Calculated properties

[RPA, on RPBE's structures] PtAu2 (space group No. 164), (0001) facet, sites: 1: E_ads(H) from the RPA = 0.16 eV, E_ads^RPA(OOH) = 4.51 eV, RPA adsorption energy of H relative to that of OOH = -4.35 eV
[r2SCAN+rVV10] HoErWB6 (space group Pbam): volume = 10.7 Å^3/atom